Computed values

(101) surface of α-cristobalite SiO2 with 4.9 Q³ silanols/nm², band of the N-H stretch of NH bonded to Hf and N (one mode per cell) at the reacting site after the step O-HfCl3* + Me2NNH2 → O-HfCl2(NHNMe2)* + HCl (earlier: HfCl4 binds at O-H and loses Cl as HCl), 1.6 nm² surface cell by r2SCAN+rVV10 (remark: such values missed their lab check in r2SCAN+rVV10; the product may have lower forms) => harmonic normal-mode frequency 3491 1/cm, 0→1 transition wavenumber (Morse oscillator estimate) 3323 1/cm, harmonic wavenumber with deuterium substituted for hydrogen 2559 1/cm